Simulation summary

[r2SCAN] tetragonal spinel NiO4Rh2: net magnetization = 0.00 μ_B/atom